DFT results

Compound; Symmetry; experimental value; Method; Remark; Result
NaGeH(OH); R-3m; -; r2SCAN; -; ion-clamped dielectric constant (r²SCAN) 4.76
Na5LiAl2F12; R3; -; r2SCAN, of the electrons alone, at long wavelengths; -; "refractive index n 1.361; Δn 0.000"
K2CuVO5; P2_1/m; -; HSE06; -; computed E_g^dir 2.37 eV
SrIr2BP; I4mm; -; r2SCAN+rVV10; -; cell volume per atom 17.0 Å3/atom
K2LiCoCl6; P-3m1; -; r2SCAN+rVV10; -; "maximum zone-center phonon frequency without the nonanalytic correction 394 cm^-1; wavenumber of the most intense Raman band 305 cm^-1; absolute Raman efficiency of the dominant line at wavenumbers greater than 50 cm⁻¹ 479.8 10⁻⁹ per cm and steradian; Raman efficiency summed over all non-longitudinal modes above 50 cm⁻¹ 1156.3 10⁻⁹ per cm and steradian; area of the strongest Raman peak normalized to the total area above 50 cm⁻¹ (LO phonons omitted) 41 %"
BaTiSi3O9; P6_3; BaTiSi3O9 (benitoite, P-6c2): density 3.64 g/cm³ (measured specific gravity); r2SCAN+rVV10; -; "ρ 3.51 g/cm^3; E_hull (compound itself excluded from the hull) 41 meV per atom; E_coh 6.58 eV atom⁻¹"
LiLaAg2P2; P-3m1; -; r2SCAN; -; net magnetization 0.00 μB per atom
CsLiPbS2; I-4m2; -; r2SCAN; -; formation energy -1.00 eV atom⁻¹
KScCl4; Cmcm; -; r2SCAN; -; ε_∞ 2.97
LiAgTe; P4/nmm; -; r2SCAN+rVV10; without LO-TO splitting; highest-frequency Γ mode without LO–TO splitting 247 cm^-1
MgAl2B4; Immm; -; anisotropic Eliashberg theory in r2SCAN; -; T_c (anisotropic Eliashberg, r2SCAN) 0.0 K
RaBe2S3; Cmcm; -; LDA; -; "inverse absorption coefficient α⁻¹ at 30.4 nm from time-dependent density functional theory 181.0 nm; inverse absorption coefficient α⁻¹ at 58.4 nm from time-dependent density functional theory 10.1 nm; reflectivity at 30.4 nm (TDDFT) 0.29 %; reflectivity at 58.4 nm (TDDFT) 18.3 %; ratio of the absorption depth at 30.4 nm to that at 58.4 nm 18.0"
RbSbSe2; C2/c; -; r2SCAN, of the electrons alone; -; "Δn 0.923; refractive index n 2.365"
K2Mo2O7; P-1; -; HSE06; -; computed E_g^dir 4.87 eV
Rb2PtTeSe; Imm2; -; r2SCAN; -; "ρ 5.86 g/cm^3; E_hull (compound itself excluded from the hull) 15 meV per atom; E_coh 3.39 eV atom⁻¹"
KSnBiAs2; P3m1; -; r2SCAN with spin-orbit coupling; -; "proportion of conduction band edge spin polarization along one axis, r2SCAN meta-GGA 50 %; spin splitting at the bottom of the conduction band with the r2SCAN meta-GGA 121 meV; valence-band-edge spin splitting calculated with r²SCAN 70 meV; CBM Rashba splitting parameter calculated with r²SCAN 1.81 eV Å; valley splitting energy at the top of the valence band with the r2SCAN meta-GGA 0.000 meV"